DFT results

compound	case	functional	remark	log10(k/s⁻¹) from the adsorbed state at 300 °C	log10(k/s⁻¹) from the adsorbed state at 400 °C
α-cristobalite SiO2(101) with 4.9 single silanols per nm²	reaction O-BMe2* + NH3 → O-BMe(NH2)* + CH4 (co-reactant's ligand exchange; following O-H* + BMe3 → O-BMe2* + CH4; the grafted B is bonded to one O of the surface), 1.63 nm² cell	transition-state theory on HSE06-D3(BJ)//r2SCAN+rVV10 with a ωB97M-V cluster correction	r2SCAN+rVV10 missed its lab check on barriers	-3.1	-0.9